Simulation summary

NbZrV2Si4 (Pmm2); r2SCAN; volume 15.1 Å³/atom
orthorhombic SrLa (Cmmm); PBEsol+U; volume 41.3 Å³/atom
Mg2CaHgO4 (R3m), at 5 GPa; PET-OMat-S+D3(BJ) (machine-learned potential); volume 11.3 Å³/atom
CdHgSSe (R3m); PBE; volume 28.3 Å³/atom
monoclinic Ti2VPtSi4 (Pm), under 4 GPa; PET-OMat-S (machine-learned potential); volume 14.3 Å³/atom
Ge3Si5 (Cm), at 2 GPa; r2SCAN; volume 20.6 Å³/atom
HfMoTe4 (Pmn21); PBE+D3(BJ); volume 25.7 Å³/atom
MnFe2 (C2/m), +1.2% uniaxial strain along [001]; PBEsol; volume 10.6 Å³/atom